{"compound": "W solute at the Σ13 (431)/[-111] symmetrical tilt grain boundary of fcc Cu", "system": "one solute atom per 0.98 nm²", "method": "r2SCAN", "remark": "not checked against measurements", "E_seg^FS (substitutional site in bulk Cu → most stable site on either fracture surface, negative = bound) [eV]": -0.43}
{"compound": "Ti solute at the CSL-matched Cu(111)‖Mo(110) interface", "system": "one solute atom per 1.11 nm², matched at 10:8 surface cells, rotated by 5.3°, Mo strained by 0.3% and -1.7%", "method": "r2SCAN", "remark": "not checked against measurements; an idealized interface, with no sites tried inside the Mo; the conductor would break within itself first", "free-surface segregation energy E_seg (substitutional site in bulk Cu → Mo fracture surface, negative if bound) [eV]": 0.00}